Calculations on one impact of a neutral 50 eV Ar atom on bare monoclinic HfO2(-111) slab (incident along the normal, aimed at a point 0.1 Å from the middle of the widest gap between the top atoms, on a line that passes 0.30 Å from O 2.0 Å below the top and 1.78 Å from Hf 1.5 Å below the top, slab at 0 K) with r²SCAN+rVV10 on r²SCAN geometries (remark: not checked against measurements; one trajectory, not a mean) yield a lasting energy change (of the relaxed slab holding the Ar and whatever left it, at rest, over the untouched slab and the free projectile) of 8.18 eV.

Calculations on one impact of a neutral 50 eV Ar atom on rearranged form of amorphous SiO2 with F (incident along the normal, aimed at a point 0.1 Å from the middle of the widest gap between the top atoms, on a line that passes 1.84 Å from F 0.5 Å below the top and 1.56 Å from O 1.2 Å below the top, slab at 0 K) with RPBE on r²SCAN geometries (remark: not checked against measurements; a longer run might end differently; one trajectory, not a mean; a learned potential made the glass) yield a lasting energy change (of the relaxed slab holding the Ar and whatever left it, at rest, over the untouched slab and the free projectile) of 4.33 eV.

With RPBE on r²SCAN geometries, we obtain for one impact of a neutral 5 eV F atom on bare Si(100), with buckled dimers (p(2×2)) (incident along the normal, on a line that passes 1.79 Å from Si at the top and 0.84 Å from Si 1.4 Å below the top, slab at 0 K) (remark: not checked against measurements; one trajectory, not a mean) a lasting energy change (of the relaxed slab holding the F and whatever left it, at rest, over the untouched slab and the free projectile) of -0.44 eV.